DFT results

formula; space group; system; method; remark; result
Ni2Pt; #164; -; PBEsol; -; "electronic DOS in a window of about ±0.2 eV centered on the Fermi energy 1.641 states/eV per atom; average Fermi velocity 2.770 10⁵ m/s; spin polarisation in the vicinity of the Fermi level -75.69 %; max. atomic spin moment ms 0.776 Bohr magnetons"
NiCoRu2; #166; -1.2% biaxial strain in the (11-20) plane; PBEsol; -; "electronic DOS in a window of about ±0.2 eV centered on the Fermi energy 1.272 states/eV per atom; average Fermi velocity 3.562 10⁵ m/s; spin polarisation in the vicinity of the Fermi level -2.85 %; max. atomic spin moment ms 0.922 Bohr magnetons; elastic strain energy 6.553 meV per atom; mean biaxial stress (tension positive) -7.113 GPa"
WC-type NbN; -; +3% uniaxial strain along [1-100]; r2SCAN; -; "electronic DOS in a window of about ±0.2 eV centered on the Fermi energy 0.083 states/eV per atom; elastic strain energy 15.07 meV per atom; σ (uniaxial, tension positive) 14.57 GPa"
AlGaCo2; #123; -0.8% biaxial strain in the (100) plane; optB88-vdW; -; "electronic DOS in a window of about ±0.2 eV centered on the Fermi energy 0.535 states/eV per atom; average Fermi velocity 2.500 10⁵ m/s; elastic strain energy 0.659 meV per atom; mean biaxial stress (tension positive) -1.411 GPa"
ε-Ag3Sn; Pmmn; -0.75% biaxial strain in the (001) plane; PBE+D3; -; electronic DOS in a window of about ±0.2 eV centered on the Fermi energy 0.297 states/eV per atom
NiAs-type NbS; #194; +3% biaxial strain in the (0001) plane; PBEsol; -; "electronic DOS in a window of about ±0.2 eV centered on the Fermi energy 0.667 states/eV per atom; average Fermi velocity 5.128 10⁵ m/s; elastic strain energy 23.35 meV per atom; mean biaxial stress (tension positive) 8.243 GPa"
GaMg4Sb; #166; -; LAK; -; electronic DOS in a window of about ±0.2 eV centered on the Fermi energy 0.131 states/eV per atom
AlNiZn; Imma; at 3 GPa; PBEsol; -; electronic DOS in a window of about ±0.2 eV centered on the Fermi energy 0.319 states/eV per atom
TaSnPtS6; P3m1; -; PBEsol; -; electronic DOS in a window of about ±0.2 eV centered on the Fermi energy 0.234 states/eV per atom
FeCu3; #225; on the lattice of Ni3Fe; PBE; -; "electronic DOS in a window of about ±0.2 eV centered on the Fermi energy 0.532 states/eV per atom; average Fermi velocity 4.509 10⁵ m/s; spin polarisation in the vicinity of the Fermi level -43.38 %; max. atomic spin moment ms 2.653 Bohr magnetons"
CuAgLa; #187; +2.25% shear strain between [1-100] and [11-20]; PBE; -; "electronic DOS in a window of about ±0.2 eV centered on the Fermi energy 0.715 states/eV per atom; average Fermi velocity 4.740 10⁵ m/s; elastic strain energy 0.156 meV per atom; shearing stress 0.173 GPa"
NiRuGe2; #11; +2.4% biaxial strain in the (001) plane, other dimensions held; PBEsol; -; "electronic DOS in a window of about ±0.2 eV centered on the Fermi energy 0.438 states/eV per atom; elastic strain energy 17.91 meV per atom; mean biaxial stress (tension positive) 8.492 GPa"
Ta2SiC; #123; -; PBEsol; -; "electronic DOS in a window of about ±0.2 eV centered on the Fermi energy 0.454 states/eV per atom; average Fermi velocity 6.801 10⁵ m/s"
NiPdSi; #216; -; r2SCAN; -; "electronic DOS in a window of about ±0.2 eV centered on the Fermi energy 0.538 states/eV per atom; average Fermi velocity 7.478 10⁵ m/s"
CoNi3Al4; R3; on the lattice of CoNi3Si4; PBE; -; electronic DOS in a window of about ±0.2 eV centered on the Fermi energy 0.610 states/eV per atom
AlInPSb; #160; -; PBEsol+D3(BJ); -; electronic DOS in a window of about ±0.2 eV centered on the Fermi energy 0.418 states/eV per atom
ZrSnSe4; -; sheet, on the lattice of ZrSnS4; LDA; -; electronic DOS in a window of about ±0.2 eV centered on the Fermi energy 0.206 states/eV per atom
In3CuNi; #156; -1.5% uniaxial strain along [1-100]; PBEsol; -; "electronic DOS in a window of about ±0.2 eV centered on the Fermi energy 0.230 states/eV per atom; elastic strain energy 1.395 meV per atom; σ (uniaxial, tension positive) -1.558 GPa"
bcc Au; -; -; AM05+SOC; doubtful; electronic DOS in a window of about ±0.2 eV centered on the Fermi energy 0.298 states/eV per atom
Pt4LaGd; #216; -; r2SCAN; doubtful; "electronic DOS in a window of about ±0.2 eV centered on the Fermi energy 0.322 states/eV per atom; spin polarisation in the vicinity of the Fermi level -4.79 %"
Al4Ni3; #12; +2% uniaxial strain along [010]; r2SCAN; -; electronic DOS in a window of about ±0.2 eV centered on the Fermi energy 0.473 states/eV per atom
Ca2CuSbO4; P4/mmm; at 20 GPa; PBEsol; -; electronic DOS in a window of about ±0.2 eV centered on the Fermi energy 0.170 states/eV per atom
AlNi2Mo; #225; -; PBE; -; "electronic DOS in a window of about ±0.2 eV centered on the Fermi energy 0.867 states/eV per atom; average Fermi velocity 3.075 10⁵ m/s; modulus of rigidity (Hill average) 40.43 GPa; E_VRH 113.5 GPa; stiffness matrix element C11 208.0 GPa; stiffness matrix element C12 191.9 GPa"
HfMgH3; #63; -; LDA; -; electronic DOS in a window of about ±0.2 eV centered on the Fermi energy 0.245 states/eV per atom